Within DFT-r2SCAN, Sr<sub>6</sub>Y<sub>2</sub>Al<sub>4</sub>O<sub>15</sub> [C2] is found to have a powder d of 0.25 pm/V, a largest d with pump and harmonic polarised alike of 0.56 pm/V and a Miller ratio of 0.021 pm/V. Within DFT-r2SCAN, AuCd-type NbPt is found to have a vibrational free energy (50 K) of 27 meV/atom, a vibrational free energy (100 K) of 23 meV/atom, a vibrational free energy (200 K) of 3 meV/atom, a vibrational free energy (298 K) of -29 meV/atom, a vibrational free energy (600 K) of -169 meV/atom and a vibrational free energy (1000 K) of -414 meV/atom.